First-principles data

Formula; Space group; Theory; Result
Rh2KRb3O6; C2/m; r²SCAN; effective mass of holes at 4° to the a-axis 25 m0
Ce2KN3; P63/mmc; r²SCAN; ab-plane hole mass 0.89 m0
WCa2Na3O6; C2/m; r2SCAN+U; "hole effective mass along b 19 m0; effective hole mass along a direction tilted 13° from the normal to the b–c plane 41 m0"
Cu2Sr2TeSeF2; P4mm; r²SCAN; ab-plane hole mass 0.54 m0